PET-MAD-S 1.6+D3(BJ) (machine-learned potential) gives zinc-blende BeSe (F-43m) a cell volume per atom of 16.9 A^3/atom.

r²SCAN+rVV10 gives FeMnCo2 (P4/mmm) a net spin moment of 2.26 μB per atom.

HSE gives ZnAgHf (P-6m2) a formation energy per atom of -0.05 eV per atom.

DD-RSH-CAM predicts that Zn2ScSbO6 (R3) has a calculated direct band gap of 5.967 eV.

r²SCAN+SOC gives ScCa2Se3 (Immm) a DOS within ~0.2 eV of EF of 0.406 states/eV per atom.

SCAN predicts that HfCaN2 (I-42d) has a calculated direct band gap of 3.092 eV.

B3LYP+SOC gives Mg2As2S4BrCl (Cm) (remark: without LO-TO splitting) a maximum zone-center phonon frequency (no LO-TO splitting) of 397 1/cm.

GGA-PBEsol predicts that ZnLa2Si (Pmc21) (remark: doubtful) has an electron-phonon coupling constant λ of 0.980 and an electron mean free path at 300 K of 1.230 nm.